Simulation summary

When SrLaBi (space group I4/mmm) is calculated with r2SCAN+rVV10, the quadrupole coupling size (La) is 55.0 MHz, the highest NQR line (La) is 10.9 MHz, the field gradient Vzz (Bi) is 1.20 ×10²¹ V/m², the field gradient's asymmetry (Bi) is 0.00, the quadrupole coupling size (Bi) is 12.3 MHz and the highest NQR line (Bi) is 2.04 MHz. When La2Ag4InGa3 (space group P-4m2) is calculated with DFT (r2SCAN), the reflectance (450 nm) is 45 %, the reflectance (550 nm) is 54 %, the reflectance (633 nm) is 58 % and the reflectance (650 nm) is 60 %. We ran DFT (r2SCAN) on Ba2Pt6SiB (space group R-3m) and found that its volume is 19.1 Å³/atom. When NiCoB<sub>2</sub> (space group #38) is calculated with DFT (r2SCAN), the unscreened plasma energy of free electrons is 3.16 eV, the lowest plasmon is 10.22 eV, the sunlight absorbed by an opaque piece is 46 %, the daylight through a 10 nm film is 19 %, the width of hyperbolic range is 0.00 eV and the mean interband ε2 from 800 to 2500 nm is 29. We ran DFT (r2SCAN) on PtLiF<sub>5</sub> (space group #15) and found that its volume is 13.4 Å³/atom. We ran r2SCAN+U on MnSr<sub>2</sub>F<sub>6</sub> (space group #136) and found that its other spins edge below the valence band top is 2.87 eV and its other spins edge above the conduction band bottom is 0.27 eV. When ZnCr5S8 (space group I-4m2) is calculated with DFT (r2SCAN), the electron mass (in the ab plane) is 2.2 m_e and the electron mass (along c) is 0.70 m_e. When Bi<sub>4</sub>AgPd<sub>15</sub> (space group #123) is calculated with DFT (r2SCAN), the mean Bader basin volume (Pd) is 16.5 Å³, the mean Bader basin volume (Ag) is 15.5 Å³ and the mean Bader basin volume (Bi) is 18.6 Å³. When PuInSrBr<sub>6</sub> (space group #163) is calculated with r2SCAN+rVV10 shifted to the HSE06 gap, the refractive index at 589 nm (across c) is 1.89 and the refractive index at 589 nm (along c) is 1.86. When SrCa2Zn2In2 (space group R-3m) is calculated with DFT (r2SCAN), the absorption of a small sphere in water (400 to 700 nm) is 20 μm²/μm³ and the absorption of a small sphere in water (700 to 1350 nm) is 3.8 μm²/μm³. We ran DFT (r2SCAN) on SrPdCuSbAs (space group P4/nmm) and found that its electrons per atom (filled shells, Sb 5p) is 4.3, its band centre from the Fermi level (filled shells, Sb 5p) is -2.99 eV, its electrons per atom (filled shells, As 4s) is 1.7, its band centre from the Fermi level (filled shells, As 4s) is -11.11 eV, its electrons per atom (filled shells, As 4p) is 3.7 and its band centre from the Fermi level (filled shells, As 4p) is -3.57 eV. We ran DFT (r2SCAN) on RhCdCsF<sub>6</sub> (space group #74) and found that its mean electron effective mass is 2.00 m_e.